cubic gold (Fm-3m, no. 225), Si solute atom at an Au lattice site, coherent TB on (111),, bulk site taken as the zero of energy by RPBE on rescaled r²SCAN geometries (VASP) (remark: not checked against measurements) -> site energy (0.0 Å from the fault's middle, in hexagonal stacking) -0.017 eV, site energy (2.4 Å from the fault's middle, in cubic stacking) -0.009 eV
cubic boron arsenide (F-43m, no. 216), Ti solute atom at an B lattice site, coherent TB on (111),, rotational twin, q = +1, referenced to the corresponding bulk site on the polar fault's low-energy side by r²SCAN (VASP) (remark: not checked against measurements; uncertain by about 0.005 eV from the potential step across the fault) -> site energy (1.1 Å from the fault's middle towards the anion face, in hexagonal stacking) 0.139 eV, site energy (1.7 Å from the fault's middle towards the cation face, in cubic stacking) -0.282 eV, site energy (3.8 Å from the fault's middle towards the anion face, in cubic stacking) 0.052 eV, site energy (4.5 Å from the fault's middle towards the cation face, in cubic stacking) 0.043 eV, site energy (6.6 Å from the fault's middle towards the anion face, in cubic stacking) 0.001 eV
BP (F-43m), interstitial Li at the coherent twin boundary on (111), a rotation twin, charge +1, relative to its lowest site in the bulk on the polar fault's lower-energy side by r²SCAN (VASP) (remark: not checked against measurements; uncertain by about 0.005 eV from the potential step across the fault) -> site energy (4.9 Å from the fault's middle towards the anion face, beside 4 P) 0.853 eV, site energy (7.5 Å from the fault's middle towards the anion face, beside 4 P) 0.854 eV
hexagonal cadmium selenide (P6$_{3}$mc, no. 186), substitutional Hg solute on the Cd site at the (0001) deformation fault (I2), net charge 0, measured from its energy on the bulk site by HSE06 on r²SCAN geometries (VASP) (remark: not checked against measurements) -> site energy (0.4 Å from the fault's middle towards the cation face, in cubic stacking) -0.009 eV, site energy (3.1 Å from the fault's middle towards the anion face, in cubic stacking) -0.004 eV
Si (Fd-3m), O on Si's site at the extrinsic stacking fault on (111), charge 0, relative to its site in the bulk by r²SCAN (VASP) (remark: not checked against measurements) -> site energy (1.2 Å from the fault's middle, in cubic stacking) -0.002 eV, site energy (2.0 Å from the fault's middle, in hexagonal stacking) 0.037 eV, site energy (4.3 Å from the fault's middle, in hexagonal stacking) 0.039 eV, site energy (5.1 Å from the fault's middle, in cubic stacking) -0.033 eV, site energy (13.8 Å from the fault's middle, in cubic stacking) 0.001 eV
cubic cobalt (Fm-3m, no. 225), solute element Ag at the (111)-oriented free surface, with respect to substitutional Ag on a mid-terrace top-layer Co site, unreconstructed stepped (332) surface with 11.3 Å wide terraces separated by close-packed, {111}-microfaceted B steps, one Ag every 7.3 Å along the step direction by PBEsol (remark: not checked against measurements) -> site energy (in place of a step-edge Co atom) -0.52 eV, site energy (in place of a top-layer Co atom at the step's foot) 0.81 eV, site energy (attached to the step as an adatom, with the extra Co atom at the bulk's energy) -0.49 eV, site energy (as an adatom on the terrace, with the extra Co atom at the bulk's energy) -0.02 eV
InP (F-43m), interstitial He at the coherent twin boundary on (111), a rotation twin, charge 0, relative to its lowest site in the bulk by r²SCAN (VASP) (remark: not checked against measurements) -> site energy (0.1 Å from the fault's middle towards the anion face, beside 3 In and 3 P) -0.171 eV, site energy (3.0 Å from the fault's middle towards the cation face, beside 4 In) 0.004 eV, site energy (6.4 Å from the fault's middle towards the cation face, beside 4 In) 0.000 eV, site energy (6.4 Å from the fault's middle towards the anion face, beside 4 P) 0.095 eV, site energy (7.3 Å from the fault's middle towards the cation face, beside 4 P) 0.094 eV